Computed values

Calculations on MoO₂Cl₂ on the (110) surface of molybdenum precovered with 3.6 CH₃ species per nm² (slab area 1.12 × 10⁻¹⁴ cm² per cell) with optB88-vdW//rev-vdW-DF2 (remark: the same calculation in rev-vdW-DF2 missed its lab check on clean surfaces; it may split as it lands) yield a ΔE_ads relative to the clean surface (positive = weaker adsorption) of 0.23 eV.